## Nd2CuGa3 (space group Imm2), (103) surface
PBEsol results
specific surface energy: 1.28 J/m²

## Al2CuPN4 (space group Pmn21)
r2SCAN results
enthalpy of formation: -1.00 eV/atom

## germanium dibromide (101) surface (space group Pnma)
r²SCAN+rVV10 results
specific surface energy: 0.10 J/m²

## Au6PdMg (space group Fmmm)
r2SCAN results
volume per atom: 17.1 Å^3/atom

## SnPd2Ra (001) surface (space group Pmmn)
r2SCAN results
workfunction: 1.75 eV

## La4PdGa12 (space group Im-3m), (111) surface
r2SCAN results
specific surface energy: 1.01 J/m²

## SnSeS (space group P3m1)
r2SCAN results
volume per atom: 26.1 Å^3/atom

## Ti4PdTe8 (space group P-3m1)
r2SCAN results
enthalpy of formation: -0.71 eV/atom

## Zn4CuLaSr3Na2Si5 (space group R3m)
r²SCAN+rVV10 results
electronic DOS g(EF): 0.21 per eV per atom

## Nb3FeNd2Ca2O14 (space group P2/c)
r²SCAN+U results
remark: 4f moments left out
maximum local magnetic moment: 4.03 μB
spontaneous magnetization: 0.00 T
lowest energy among non-FM spin configurations, referenced to FM: -8 meV per magnetic atom

## RhAlCaO4 (space group Pnma)
HSE06 results
theoretical bandgap energy: 3.37 eV

## bcc sodium (110) surface
r2SCAN results
specific surface energy: 0.23 J/m²
expt.: Na (Im-3m): mean surface energy 0.28 J/m²